Computed values

At the OFR2 level, MnPt7 (R-3m) shows a maximum atom-resolved spin moment of 4.001 Bohr magnetons.
According to PBEsol, Ca2ZnAsSb (Cmc21) has an atomic volume of 24.8 Å³/atom.
According to HSE06, TaV7 (I4/mmm) has an atomic volume of 13.7 Å³/atom.
At the PET-OMat-S (machine-learned potential) level, Ag2ZnAlTe4 (Ama2) shows a G_VRH of 10.28 GPa, a VRH-averaged elastic modulus E of 28.42 GPa, a Γ-point frequency of the computational cell's topmost phonon branch of 296.3 cm^-1, an energy per atom referenced to the I-4 atomic arrangement of 13.32 meV/atom, a VRH Poisson's ratio of 0.382 and a polycrystalline P-wave velocity of 3.145 km s⁻¹.